| formula | space group | theory | remark | Pugh's ratio B/G | longitudinal acoustic velocity [km s⁻¹] | shear wave velocity [km s⁻¹] | Debye-averaged speed of sound [km s⁻¹] | Debye temp. [K] | κ_ph,min [W/(m K)] |
|---|---|---|---|---|---|---|---|---|---|
| monoclinic KMgPO₄ | #14 | r2SCAN | - | 2.18 | 5.68 | 3.03 | 3.39 | 411 | 1.1 |
| FePt6Ag | P4/mmm | r2SCAN | metallic, and in good metals electrons carry most of the heat | 3.21 | 4.24 | 1.99 | 2.24 | 269 | 0.75 |
| Tl4ZrS4 | P-1 | r2SCAN+rVV10 | - | 1.73 | 2.61 | 1.49 | 1.66 | 166 | 0.35 |
| monoclinic BaNd₂Mo₄O₁₆ | #15 | r2SCAN | - | 1.82 | 4.11 | 2.32 | 2.58 | 315 | 0.82 |
| rhombohedral HfZr₃W₈ | #160 | r2SCAN | metallic, and in good metals electrons carry most of the heat | 2.37 | 4.93 | 2.56 | 2.87 | 323 | 0.80 |
| La2NiCu3Si4 | P-4m2 | r2SCAN | metallic, and in good metals electrons carry most of the heat | 1.62 | 5.83 | 3.40 | 3.77 | 438 | 1.1 |
| monoclinic Mg₈RuGa₂ | #12 | r2SCAN | metallic, and in good metals electrons carry most of the heat | 1.80 | 5.14 | 2.90 | 3.23 | 358 | 0.84 |
| trigonal Sn₄SbTe₇ | #164 | r2SCAN+rVV10 | metallic, and in good metals electrons carry most of the heat | 3.43 | 2.69 | 1.23 | 1.39 | 130 | 0.28 |
| hexagonal Ti₆MnGa₂ | #189 | r2SCAN | metallic, and in good metals electrons carry most of the heat | 1.71 | 5.65 | 3.24 | 3.59 | 423 | 1.1 |
| hexagonal BaSr₄InAl₅ | #187 | r2SCAN | metallic, and in good metals electrons carry most of the heat | 1.69 | 4.07 | 2.34 | 2.60 | 249 | 0.50 |
| orthorhombic SrHAsO₄·H₂O | #61 | r2SCAN | - | 2.22 | 4.98 | 2.64 | 2.95 | 393 | 1.1 |
| monoclinic CdP₂O₆ | #15 | r2SCAN | - | 2.07 | 4.76 | 2.58 | 2.88 | 358 | 0.97 |
| Zn3Ga2Al3 | Immm | r2SCAN | metallic, and in good metals electrons carry most of the heat | 4.46 | 4.39 | 1.83 | 2.07 | 245 | 0.71 |
| monoclinic MnCrGeF₆ | #9 | r2SCAN+U | - | 1.63 | 2.78 | 1.61 | 1.79 | 214 | 0.54 |
| tetragonal TlInSe₂ | #140 | r2SCAN+rVV10 | - | 1.96 | 2.75 | 1.52 | 1.69 | 166 | 0.35 |
| SrCd2Br6·8H2O | P21212 | r2SCAN+rVV10 | - | 2.33 | 3.45 | 1.80 | 2.02 | 255 | 0.71 |
| tetragonal La₄YIn₅ | #123 | r2SCAN | metallic, and in good metals electrons carry most of the heat | 2.32 | 3.53 | 1.84 | 2.06 | 197 | 0.42 |
| orthorhombic MgSeO₄ | #62 | r2SCAN | - | 1.53 | 5.74 | 3.39 | 3.76 | 483 | 1.3 |
| orthorhombic GdSI | #59 | r2SCAN+rVV10 | - | 1.52 | 2.79 | 1.65 | 1.83 | 167 | 0.32 |
| tetragonal Fe₂SeS | #99 | r2SCAN+rVV10 | - | 1.49 | 3.52 | 2.09 | 2.32 | 256 | 0.59 |
| hexagonal TlNiF3 | P63/mmc | r2SCAN+U | - | 2.39 | 3.94 | 2.04 | 2.28 | 281 | 0.76 |
| monoclinic YCoIn | #12 | r2SCAN | metallic, and in good metals electrons carry most of the heat | 2.21 | 4.28 | 2.27 | 2.54 | 273 | 0.64 |
| monoclinic Rb₅LiNiSi₂O₈ | #15 | r2SCAN+U | - | 2.32 | 3.99 | 2.09 | 2.34 | 268 | 0.67 |
| orthorhombic Co₃Ir | #59 | r2SCAN | metallic, and in good metals electrons carry most of the heat | 2.67 | 5.29 | 2.64 | 2.97 | 388 | 1.1 |